formula  space group  case  method  remark  result
ceria (ceric oxide)  Fm-3m  Sc<sub>Ce</sub>, μ<sub>tot</sub>(q = +1) = 2 μB, μ<sub>tot</sub>(q = 0) = 1 μB  HISS  the same atoms are lower as another defect; such values missed their lab check  0 K emission peak width (FWHM) for capture of a CBM electron by the +1 charge state 0.55 eV
amorphous indium gallium zinc oxide with an atomic ratio of In:Ga:Zn = 3:1:1  -  O atom (bonded to 4 In; 2.53 Å from the defect) at an O vacancy with one H 3.9 Å away (charge -1; as H on metal; the missing O was bonded to 2 In and 1 Zn; the metals nearest to the vacant site are Ga at 1.1 Å, Zn at 1.8 Å, Zn at 2.0 Å, In at 3.3 Å and Zn at 3.4 Å)  DFT (r2SCAN)  not checked against measurements; a learned potential made the glass; it may ionize in a larger cell; metals trap two of the electrons, and in HSE06 such forms are almost never as stable as charge +1; without the cell's charged background, about 0.2 eV higher per unit of positive charge; with the core hole its sign may differ  initial-state O 1s core-level binding energy shift relative to the O average in the defect-free film -0.02 eV; defect-induced initial-state shift in the O 1s binding energy of the same atom -0.17 eV